DFT results

Crystal, System, Functional, Remark, Solution energy E_sol referenced to rutile-phase TiO2 and monoclinic HfO2 [eV per Ti]
"free-standing Hf0.5Zr0.5O2 slab (parent phase: monoclinic P21/c, orientation: (-111), cation layers: 6)", "Hf and Zr in alternate planes, with 2 H2O taken up on each face, doped with 1 Ti for Hf per 44 Å² cell, dopants in the middle layers", r2SCAN on r2SCAN+rVV10 geometries, not checked against measurements, 0.346